Calculated properties

AlGe2Si2As [#31] by r2SCAN+rVV10, from the elastic constants → longitudinal sound velocity vl (polycrystalline average) 6.37 km/s, polycrystalline transverse sound velocity 3.80 km/s, Debye temperature θD calculated from elastic constants 447 K